Calculated properties

| formula | space group | case | theory | result |
|---|---|---|---|---|
| TaNiAl2 | I-4m2 | - | PW91 | density of states within about 0.2 eV of the Fermi level 0.785 states/eV per atom; mean Fermi velocity 3.223 10⁵ m/s |
| (0 1 0) PtNiGe₂ surface | Pmc2₁ | 12.1 Å film | r²SCAN | density of states within about 0.2 eV of the Fermi level 0.534 states/eV per atom |